Computed values

ClCsO$_2$ (C2/c, monoclinic) was studied in GAM, where its electron effective mass m* equals 1.80 m0. Within DFT-PBEsol, ordered Mg$_{0.5}$Zn$_{0.5}$SiSb$_2$ (I$\bar{4}$, tetragonal) (remark: doubtful) is found to have an electron effective mass m* of 0.15 m0.